Calculated properties

We ran r²SCAN on a CaCu5-type YCu5(0001) slab (terminated by 3 Cu, with YCu2 beneath and, on the other side, YCu2-terminated, with 3 Cu beneath) and found that its mean surface energy is 1.57 J/m² and its mean tensile surface stress averaged over directions is 1.0 N/m. When the (111) surface of Ca3AlO [Pm-3m] (ending in Ca3Al over O and, on the other side, ending in O over Ca3Al) is calculated with r²SCAN, the mean surface energy is 1.08 J/m² and the mean tensile surface stress averaged over directions is -0.6 N/m. When a CaIr2ZnSi(001) slab [P4/nmm] (Ir-terminated, with Ca beneath and, on the other side, terminated by 2 Zn, with Ir beneath) is calculated with r²SCAN, the mean surface energy is 1.54 J/m² and the mean tensile surface stress averaged over directions is 1.1 N/m. We ran r²SCAN on a BaCa3Zn2(101) slab [P4mm] (Zn-terminated, with BaCa beneath and, on the other side, Zn-terminated, with Ca beneath) and found that its mean surface energy is 0.66 J/m² and its mean tensile surface stress averaged over directions is 0.2 N/m. We ran r²SCAN on a ZnMnHfS4(001) slab [Imma] (terminated by a half layer of Zn, with 2 S beneath and, on the other side, terminated by a half layer of Zn, with Hf2S4 beneath) and found that its mean surface energy is 0.71 J/m² and its mean tensile surface stress averaged over directions is 1.2 N/m. We ran r2SCAN+U on a double perovskite Ca2MnWO6(001) slab (O-terminated, with O and MnW beneath and, on the other side, O-terminated, with 2 Ca beneath) and found that its mean surface energy is 1.27 J/m², its filled surface states above valence top is 0.49 eV and its mean tensile surface stress averaged over directions is 0.6 N/m. We ran r²SCAN on an Ir3Ge(001) slab [I4/mcm] (IrGe-terminated, with 2 Ir beneath and, on the other side, terminated by 2 Ir, with IrGe beneath) and found that its mean surface energy is 2.39 J/m² and its mean tensile surface stress averaged over directions is 3.3 N/m. When the (100) surface of La21Mn8C12Sb7 [Fm-3m] (ending in La5Sb5 over 2 C and, on the other side, ending in 2 C over 4 La) is calculated with r²SCAN, the mean surface energy is 0.87 J/m² and the mean tensile surface stress averaged over directions is 0.8 N/m. We ran r²SCAN on the (103) surface of stannite Cu2MnSnSe4 [I-42m] (ending in half a plane of Cu over Se and Sn and, on the other side, ending in half a plane of Cu over Se and Mn) and found that its mean surface energy is 0.48 J/m² and its mean tensile surface stress averaged over directions is 0.3 N/m. When a kesterite-type CZTS(110) slab (CuSnS2-terminated, with S beneath and, on the other side, S-terminated, with CuZn beneath) is calculated with r²SCAN, the mean surface energy is 0.58 J/m² and the mean tensile surface stress averaged over directions is 0.4 N/m. We ran r²SCAN on a Fe6Al2B(11-20) slab [P-62m] (Fe-terminated, with 2 Fe beneath and, on the other side, terminated by 2 Fe, with Al2B beneath) and found that its mean surface energy is 2.16 J/m² and its mean tensile surface stress averaged over directions is 0.6 N/m. We ran r2SCAN+U on the (10-11) surface of Na2Mn3Cl8 [R-3m] (ending in Na over 2 Cl and, on the other side, ending in Cl over Cl and 2 Mn) and found that its mean surface energy is 0.24 J/m², its filled surface states above valence top is 0.32 eV and its mean tensile surface stress averaged over directions is 0.3 N/m. We ran r2SCAN+rVV10 on a HgSnS(100) slab [P21/m] (terminated by a half layer of Hg, with Hg beneath and, on the other side, terminated by a half layer of Hg, with Sn beneath) and found that its mean surface energy is 0.31 J/m² and its mean tensile surface stress averaged over directions is 0.4 N/m. We ran r²SCAN on a Sr3FeRhO7(001) slab [I4mm] (O-terminated, with Sr beneath) and found that its mean surface energy is 0.67 J/m² and its mean tensile surface stress averaged over directions is 1.2 N/m. When the (10-10) surface of LaPt2In [P63/mmc] (ending in 2 In over LaPt2 and, on the other side, ending in LaPt2 over LaPt2) is calculated with r²SCAN, the mean surface energy is 1.19 J/m² and the mean tensile surface stress averaged over directions is 1.6 N/m. We ran r²SCAN on a RhPtIn4(001) slab [P4/mmm] (Pt-terminated, with 2 In beneath and, on the other side, terminated by 2 In, with Rh beneath) and found that its mean surface energy is 1.27 J/m² and its mean tensile surface stress averaged over directions is 0.3 N/m. We ran r²SCAN on a LaMnNiGe2(101) slab [I-4m2] (terminated by a half layer of La, with Mn beneath and, on the other side, terminated by a half layer of La, with Ni beneath) and found that its mean surface energy is 1.45 J/m² and its mean tensile surface stress averaged over directions is 0.7 N/m. When a Hf7ZrO16(001) slab [P1] (terminated by 2 O, with 2 O and HfZr beneath and, on the other side, terminated by 2 O, with 2 O, 2 Hf, 2 Hf, 2 O, 2 O, 2 O, 2 O and 2 Hf beneath) is calculated with r²SCAN, the mean surface energy is 1.67 J/m², the filled surface states above valence top is 0.41 eV and the mean tensile surface stress averaged over directions is 2.0 N/m. When the (101) surface of Ho2CoIn8 [P4/mmm] (ending in In over In and Ho and, on the other side, ending in In over Ho) is calculated with r²SCAN, the mean surface energy is 0.97 J/m² and the mean tensile surface stress averaged over directions is 1.6 N/m. We ran r²SCAN on the (101) surface of Ga2VO4 [Imma] (ending in V over Ga and, on the other side, ending in Ga over 4 O) and found that its mean surface energy is 1.20 J/m² and its mean tensile surface stress averaged over directions is 1.2 N/m. When a L12 YIn3(100) slab (terminated by 2 In, with YIn beneath and, on the other side, YIn-terminated, with 2 In beneath) is calculated with r²SCAN, the mean surface energy is 0.86 J/m² and the mean tensile surface stress averaged over directions is 1.8 N/m. We ran r²SCAN on a ScRhGe(0001) slab [P-62m] (Sc3Ge-terminated, with Rh3Ge2 beneath and, on the other side, Rh3Ge2-terminated, with Sc3Ge beneath) and found that its mean surface energy is 2.01 J/m² and its mean tensile surface stress averaged over directions is 1.1 N/m. We ran r²SCAN on an Y5ScMg4(001) slab [P4/mmm] (Y-terminated, with Mg, Y, Mg and Y beneath and, on the other side, Mg-terminated, with Y and Sc beneath) and found that its mean surface energy is 1.00 J/m² and its mean tensile surface stress averaged over directions is 1.2 N/m. When the (001) surface of SrRh2P2 [I4/mmm] (ending in Sr over P and, on the other side, ending in P over 2 Rh) is calculated with r²SCAN, the mean surface energy is 0.84 J/m² and the mean tensile surface stress averaged over directions is 0.6 N/m. We ran r²SCAN on a Sr3Sc4O9(10-14) slab [R3] (O-terminated, with Sr beneath and, on the other side, Sc-terminated, with 2 O, SrO, Sc, O, O, Sc, SrO, 2 O, Sc and Sr beneath) and found that its mean surface energy is 1.35 J/m² and its mean tensile surface stress averaged over directions is 0.8 N/m. When the (10-11) face of Sr3ZnTa2O9 (strontium zinc tantalate) [P-3m1] (terminated by a half layer of ZnO2, with SrO beneath) is calculated with r²SCAN, the mean surface energy is 1.12 J/m², the filled surface states above valence top is 0.11 eV, the empty surface states below conduction bottom is 0.15 eV and the mean tensile surface stress averaged over directions is 0.3 N/m. When the (010) surface of LaRhSi2 [Cmcm] (ending in Rh over 2 Si and, on the other side, ending in La over Si) is calculated with r²SCAN, the mean surface energy is 1.56 J/m² and the mean tensile surface stress averaged over directions is -0.8 N/m. When a La8GeSe3S4(0001) slab [R-3m] (terminated by a half layer of S, with 4 La beneath) is calculated with r2SCAN+rVV10, the mean surface energy is 1.34 J/m² and the mean tensile surface stress averaged over directions is -0.1 N/m. When a CuMnTe4(10-1) slab [P2/m] (Te-terminated, with Mn beneath and, on the other side, Te-terminated, with Cu beneath) is calculated with r2SCAN+rVV10, the mean surface energy is 0.44 J/m² and the mean tensile surface stress averaged over directions is 0.2 N/m. We ran r²SCAN on a SrAgZn(101) slab [Imm2] (terminated by a half layer of Ag, with Sr beneath and, on the other side, terminated by a half layer of Ag, with 2 Zn beneath) and found that its mean surface energy is 0.82 J/m² and its mean tensile surface stress averaged over directions is 0.0 N/m. When a Sc6Bi5Te(010) slab [C2/m] (Sc2Bi2-terminated, with Sc2Bi2 beneath and, on the other side, Sc2BiTe-terminated, with Sc2Bi2 beneath) is calculated with r2SCAN+rVV10, the mean surface energy is 1.11 J/m² and the mean tensile surface stress averaged over directions is 1.1 N/m. When the (010) surface of Ti4Zn3Ga [Pmmm] (ending in Ti2Zn2 over Ti2ZnGa and, on the other side, ending in Ti2ZnGa over Ti2Zn2) is calculated with r²SCAN, the mean surface energy is 1.79 J/m² and the mean tensile surface stress averaged over directions is 1.7 N/m.